First-principles data

When oxygen in an interstitial position in w-AlN (defect charge of -2) is calculated with DFT-PBEsol, the d(O–Al) for the 3 closest Al atoms is 1.81 angstrom, the longitudinal force constant ΦL(O–Al) for the 3 Al atoms nearest to O is 9.6 eV/Å², the d(O–N) for the 3 closest N atoms is 2.33 angstrom, the longitudinal force constant ΦL(O–N) for the 3 N atoms nearest to O is 8.6 eV/Å², the O–N distance (4th to 6th nearest N atoms) is 2.41 angstrom and the k_stretch(O–N) for the 4th–6th nearest N is 6.6 eV/Å².
We ran r²SCAN + harmonic transition-state theory on V_O near the HfO2/Si(001) interface (0.3 Å into the amorphous HfO2 from interface 1, the upper (001) face of Si against HfO2, total charge +1, reaction: H in the O vacancy → the vacancy + H on a nearby anion) (remark: one path at one site in one model; only H's modes are counted; no tunnelling; not checked against measurements) and found that its kH/kD for the forward reaction at 125 °C is 2.3, its kH/kD for the forward reaction at 400 °C is 1.8, its reverse H/D kinetic isotope effect at 125 °C is 5.2 and its reverse H/D kinetic isotope effect at 400 °C is 2.8.
When a free-standing (001) film of 6 cation layers cut from tetragonal (P42/nmc) ZrO2 (indexed on a 3.6 × 3.6 × 5.2 Å cell, with 1 × (O replaced by NH) on each face per 26 Å² cell) is calculated with r²SCAN+rVV10 (remark: not checked against measurements), the mean d(M–NH) for surface NH bonded to 2 cations is 2.13 angstrom, the average Bader charge on surface NH groups coordinated to 2 metal atoms is -1.18 e, the ⟨M–O⟩ bond length of 2-coordinated surface O atoms is 2.01 angstrom, the average q_Bader of surface O bound to 2 cations is -1.27 e, the ⟨M–O⟩ bond length of 4-coordinated surface O atoms is 2.24 angstrom and the average q_Bader of surface O bound to 4 cations is -1.34 e.
When octylphosphonic acid adsorbed on amorphous Al2O3 with 7.2 OH per nm² (2.22 nm² cell) is calculated with transition-state theory on r²SCAN+rVV10 (remark: not checked against measurements; includes a surface proton's move; one patch of a glass that a learned potential made; the slab has a lower form), the Arrhenius E_des for intact molecular desorption at 250 °C is 2.89 eV, the log10 of the frequency factor for molecular desorption in s⁻¹ at 250 °C is 22.7, the common logarithm of k_des in s⁻¹ for the molecularly adsorbed species leaving intact at 150 °C is -11.7, the common logarithm of k_des in s⁻¹ for the molecularly adsorbed species leaving intact at 250 °C is -5.1, the common logarithm of k_des in s⁻¹ for the molecularly adsorbed species leaving intact at 350 °C is -0.6 and the common logarithm of k_des in s⁻¹ for the molecularly adsorbed species leaving intact at 450 °C is 2.6.
We ran r²SCAN-D4//ωB97X-D3(BJ) on the gas-phase reaction Al(CH3CH(CH3)O)(CH3)2 + SiH3NHSiH3 → Al(CH3CH(CH3)O)(N(SiH3)2)(CH3) + CH4 (second reactant: a molecular model of an imide bridge; surface modeled: silicon nitride) (remark: not checked against measurements) and found that its singlet TS enthalpy relative to isolated reactants (T = 298 K) is -3.1 kJ/mol.
When an H on metal at an O vacancy holding one H (charge +1) in amorphous In-Ga oxide (In:Ga = 3:1) is calculated with LAK on r²SCAN geometries (remark: such values missed their lab check, which had only other elements; a learned potential made the glass; some sites include a lasting rearrangement of the glass), the arithmetic mean of the ²H C_Q magnitudes at 12 sites is 0.055 MHz, the lower end of the range of ²H C_Q magnitudes at 12 sites is 0.027 MHz, the largest absolute ²H quadrupole coupling constant C_Q among 12 sites is 0.076 MHz, the 1σ spread in the magnitude of C_Q(²H) across 12 sites is 0.019 MHz, the size of the quadrupole coupling C_Q of ²H (mean over the 3 sites where it's bonded to 3 In) is 0.031 MHz and the size of the quadrupole coupling C_Q of ²H (mean over the 5 sites where it's bonded to 1 In and 1 Ga) is 0.065 MHz.
When a Ga atom (bonded to 4 O at 1.81 to 1.85 Å) in amorphous In-Ga oxide (In:Ga = 1:1) (defect-free, quenched sample 3) is calculated with r²SCAN with semicore states (remark: such values missed their lab check; a learned potential made the glass; the sign means little, as η is near 1), the ⁷¹Ga C_Q is -6.1 MHz.
We ran ωB97X-V on the reactant-complex minimum on the gas-phase potential energy surface for the addition WOF4 + BH3 → WH(BH2O)F4 (multiplicity = 1) and found that its d(W–B) of the additional bond between the reactants is 2.62 angstrom, its Mayer bond index of the additional W–B bond joining the two reactants is 0.23, its d(F–B) of the additional bond between the reactants is 1.47 angstrom, its Mayer bond index of the additional F–B bond joining the two reactants is 0.73 and its overall charge on the first reactant's atoms by Hirshfeld (stockholder) partitioning is 0.08 e.
When the etch step (*O)3SiH + HF(g) + H2O(g) → (*O)2SiHF + *OH + H2O(g) (HF breaking the Si-O back bond, with H2O as the proton's relay) on α-cristobalite SiO2(101) at a single-silanol coverage of 4.9 groups/nm² (1.63 nm² slab model) is calculated with r²SCAN+rVV10 (remark: charges from the smooth valence density), the Bader charge on the reacting Si in the TS is 3.13 e and the Bader charge on the reacting F in the TS is -0.87 e.
We ran optB88-vdW//rev-vdW-DF2 on CH3CH(CH3)NCHCHNC(CH)CH3* → CH3C(CH)NCHCHNC(CH3)CH3* + H* on Al/Ni-terminated NiAl(110) (remark: the same calculation in rev-vdW-DF2 missed its lab check) and found that its activation barrier relative to the adsorbed reactant is 0.97 eV.
When an O atom (bonded to 1 In and 3 Zn; 3.71 Å from the defect) at interstitial H (charge +1; as a hydroxyl; nearest metals In at 2.6 Å, In at 2.6 Å, Zn at 2.8 Å, In at 2.8 Å and Zn at 3.0 Å) in amorphous InGaZnO4 of low density (4.75 g/cm³) is calculated with DFT-r2SCAN (remark: not checked against measurements; a learned potential made the glass; without the cell's charged background, about 0.2 eV higher per unit of positive charge; with the core hole its sign may differ), the initial-state chemical shift of the O 1s binding energy from its mean in the defect-free film is -0.14 eV and the O 1s BE shift (initial state only, same atom, defective minus pristine) is 0.05 eV.
When CH3C(a) → CH3(a) + C(a), CoSi2(111), Si termination is calculated with harmonic transition-state theory on r²SCAN+rVV10//rev-vdW-DF2 (remark: the same calculation in rev-vdW-DF2 missed its lab check on barriers; the surface itself rearranges), the log10 of the forward rate constant in s⁻¹ at 200 °C is -8.9, the log10 of the forward rate constant in s⁻¹ at 300 °C is -5.2, the log10 of the forward rate constant in s⁻¹ at 400 °C is -2.5 and the base-10 logarithm of the per-site reverse rate constant in s⁻¹ at 300 °C and unit coverages is -1.0.
We ran transition-state theory on r²SCAN+rVV10 on the reaction HfI4 → HfI3* + I* at a full inhibitor layer of butanethiol (bound by BuSH → C4H9* + S* + ½ H2; 2.7 per nm²), less one molecule per cell, on bare W(110) surface (A = 1.48 nm², P = 10 Pa) (remark: not checked against measurements; from a constrained structure, not a true saddle; the inhibitors move aside, over an unknown barrier; with estimated vibrations) and found that its activation energy for reaction out of the adsorbed state from the Arrhenius equation at 250 °C is 0.15 eV, its base-10 logarithm of the Arrhenius A factor for reaction from the adsorbed precursor state in s⁻¹ at 250 °C is 13.1, its log10 of the rate constant from the adsorbed state in s⁻¹ at 250 °C is 11.7, its log10 of the rate constant of the reverse reaction in s⁻¹ at 250 °C is 11.7 and its log10(r_fwd / s⁻¹) per site at 250 °C, reverse reaction neglected is 3.9.
When Si cluster model SiH2(SiH3)-H undergoing Si-H oxidation by aqueous HO2⁻ (3 additional explicit water molecules, 1 M etchant, stepwise oxidation) is calculated with LC-ωPBE-D3(BJ)/SMD//B3LYP-D4 (remark: this method missed its lab check; the change with temperature is unreliable), the log₁₀(k_TST/s⁻¹) per bond (80 °C, [etchant] = 1 M) is -4.1.
We ran r²SCAN+rVV10 on a single Ru adatom on two layers of pseudomorphic W on Mo(110) (remark: this method missed its lab check on metal adatoms; the added element's arrangement is assumed) and found that its Eb of the adatom relative to the free atom (negative = bound) is -6.583 eV.
We ran DFT-r2SCAN on Mo_i in amorphous W2C (atom relaxed after insertion at the largest voids, unweighted mean over sites) (remark: not checked against measurements; a learned potential made the glass) and found that its solution energy relative to bulk Mo is 0.79 eV.